Computed values

PET-OMat-S+D3(BJ) (machine-learned potential) gives InN [F-43m, No. 216] (biaxially strained by +0.8% in the (001) plane) a strain energy of 0.857 meV per atom and an average in-plane stress (tensile positive) of 1.092 GPa. r2SCAN+rVV10 gives YZnPO [R-3m] (+6.75% shear strain between [1-100] and [11-20]) a strain energy of 14.82 meV per atom and a shearing stress of 4.306 GPa.